Computed values

According to PBE, orthorhombic IrRuTa2O8 (space group Cmmm, no. 65) has a mass density of 9.400 g/cm³, an average nearest-neighbor distance of 2.015 Å, a lattice parameter a of 6.579 Å, a b-axis length of 6.671 Å, a c-axis lattice parameter of 6.305 Å and an average of the 6 shortest interatomic distances from the Ta site of 2.020 Å.

At the PBEsol level, tetragonal Ni7Co2Fe3 (space group P-4m2, no. 115) shows a lattice parameter a of 3.502 Å, a c-axis lattice parameter of 10.36 Å, a mass density of 9.101 g/cm³ and an average nearest-neighbor distance of 2.451 Å.

At the MACE-MPA-0+D3(BJ) (machine-learned potential) level, rhombohedral AlLaH6 (space group R-3m, no. 166) ((0001) biaxial strain, ε = -0.5%) shows a volume per atom of 9 Å3/atom.

At the PBE level, C14 Laves phase NbFe2 (space group P63/mmc) (spins ferromagnetic) shows a lattice parameter a of 4.800 Å, a c-axis lattice parameter of 7.847 Å, a mass density of 8.680 g/cm³ and an average nearest-neighbor distance of 2.529 Å. Experimentally, NbFe2 (Laves, P63/mmc) has a = 4.82, c = 7.87 Å (phase within Nd-Fe-B magnet alloy).

According to PBE+D3(BJ), GaS (space group P63/mmc) (started as NiAs type) has a volume per atom of 18 Å3/atom.

According to PBE, monoclinic V2NbTaO10 (space group Pm, no. 6) ([010]–[100] shear strain: +2.25%) has a hole effective mass (harmonic mean over directions) of 2.677 m_0, an elastic strain energy of 0.924 meV atom⁻¹ and a shear stress of 0.949 GPa.

At the HSE06@PBE level, hexagonal AlGaIn2S6 (space group P-6m2, no. 187) shows a theoretical minimum direct band gap of 1.313 eV.

At the PBE level, hexagonal WZrN2 (space group P-6, no. 174) shows a lattice parameter a of 5.290 Å, a c-axis lattice parameter of 5.879 Å, a mass density of 10.60 g/cm³, an average nearest-neighbor distance of 2.108 Å, a shortest N–neighbor distance in the first coordination shell of 2.014 Å and a maximum distance from N to its first-shell neighbors of 2.264 Å.

At the PBE+D3(BJ) level, trigonal ordered GaTe0.25Se0.75 (space group P3m1, no. 156) shows a lowest zone-centre optic mode frequency (negative when imaginary) of 18.62 cm^-1.

According to PBEsol, monoclinic CuBO2 (space group P21/c, no. 14) has an E_form of -1.6 eV/atom.

At the PBEsol level, trigonal lithium gallium sulfide (space group P-3m1, no. 164) ((0001) biaxial strain, ε = -1.5%) shows a lattice parameter a of 3.462 Å, a c-axis lattice parameter of 6.058 Å, a mass density of 3.717 g/cm³, an average nearest-neighbor distance of 2.474 Å, a shortest S–neighbor distance in the first coordination shell of 2.437 Å and a maximum distance from S to its first-shell neighbors of 2.582 Å. Measurements on unstrained LiGaS2 (Pna21) find a density of 2.94 g/cm³ (calculated X-ray density).

At the PBE level, NaS (space group P63/mmc) (started as NiAs type) shows a density of states within about 0.2 eV of the Fermi energy of 0.764 states/eV per atom, a mean Fermi speed of 4.094 10⁵ m/s and a total energy with respect to the P63/mmc structure of 426.8 meV atom⁻¹.

At the PBE+U level, tetragonal PVO4 (space group I41/a, no. 88) (remark: doubtful) shows a hole effective mass (harmonic mean over directions) of 7.515 m_0.

According to PBEsol, Ba2TaOsO6 (space group P4/mmm) has a density of states within about 0.2 eV of the Fermi energy of 0.378 states/eV per atom and a near-EF spin polarization of -2.13 %.

At the HSE06@PBE level, monoclinic Al3GaMg2O8 (space group C2/m, no. 12) (-2.4% biaxial strain in (100), no Poisson relaxation) shows a theoretical minimum direct band gap of 5.988 eV.

According to PBE+D3, tetragonal strontium lanthanum gallate (space group I4mm, no. 107) ((110) biaxial strain, ε = -1.5%) has an effective mass of electrons of 0.68 m_0.

According to PBE, monoclinic Sn2Ag3In2 (space group C2/m, no. 12) has a volume per atom of 23 Å3/atom.

According to optB88-vdW, a two-dimensional structure of molybdenum dibromide dioxide has a CBM depth below vacuum of 5.9 eV.

At the PBEsol level, orthorhombic AgInO (space group Cmme, no. 67) (under 15 GPa pressure) shows a lattice parameter a of 6.913 Å, a b-axis length of 8.560 Å, a c-axis lattice parameter of 3.053 Å, a mass density of 8.776 g/cm³, an average nearest-neighbor distance of 2.115 Å and an average of the 2 shortest interatomic distances from the Ag site of 2.088 Å.

According to PBE, hexagonal GaInCd2O5 (space group P63/mmc, no. 194) ((10-10) biaxial strain, ε = +0.8%) (remark: doubtful: the gap is so narrow that the bands may be inverted) has an effective mass of electrons of 0.09 m_0.

According to PBE, Sc2InN3 (space group P-3m1) (+2.4% biaxial strain in the (0001) plane) has a lowest zone-centre optic mode frequency (negative when imaginary) of 106.7 cm^-1.

According to PBEsol, gamma-TiH (space group P42/mmc) (-2.4% biaxial strain in the (001) plane) (remark: doubtful: the k-mesh, or the interpolation on it, may be too coarse) has a density of states within about 0.2 eV of the Fermi energy of 0.591 states/eV per atom.

According to rVV10, a two-dimensional structure of GeSb2Se2Te2 has a theoretical band gap of 0.2 eV.

According to PET-OMAD-S (machine-learned potential), rhombohedral ordered PbSe0.5Te0.5 (space group R-3m, no. 166) has a volume per atom of 31 Å3/atom.

According to PET-OMat-S (machine-learned potential), rock salt lanthanum phosphide (+2.4% biaxial strain in (001), no Poisson relaxation) has a lowest zone-centre optic mode frequency (negative when imaginary) of 106.8 cm^-1.

According to AM05, orthorhombic Ni2Pd (space group Immm, no. 71) has a magnetic moment per atom of 0.6 μB per atom.

According to PBEsol, monoclinic Al2ZnNiZr2 (space group C2/m, no. 12) has a density of states within about 0.2 eV of the Fermi energy of 0.737 states/eV per atom.

According to LDA, tetragonal AlW (space group P4/mmm, no. 123) has a density of states within about 0.2 eV of the Fermi energy of 0.535 states/eV per atom and a mean Fermi speed of 7.812 10⁵ m/s.

At the HSE06 level, anatase TiO2 (space group I41/amd) (+1.5% biaxial strain in the (100) plane) shows a theoretical band gap of 3.7 eV. Measurements on unstrained TiO2 (anatase, I41/amd) find a band gap of 3.2 eV.

At the PBEsol level, tetragonal Al2RuMo5 (space group P-4m2, no. 115) ((110) biaxial strain, ε = -1.6%) shows a strain along the (110) plane normal of 1.322 %.

At the PBE level, monoclinic NbTaO5 (space group Pm, no. 6) shows a theoretical minimum direct band gap of 2.440 eV.

According to GLLB-SC, monoclinic ordered GeSe0.5Te0.5 (space group Cm, no. 8) ((010) biaxial strain, ε = +1%) has a hole effective mass (harmonic mean over directions) of 0.276 m_0.